Computed values

We ran PET-MAD-S 1.6 (machine-learned potential) on SrPbW$_2$O$_8$ (space group No. 82) and found that its atomic volume is 14.8 Å³/atom.

When Ag4Bi3SbO4S4 (space group I4mm) is calculated with SevenNet-0 (machine-learned potential), the atomic volume is 18.1 Å³/atom.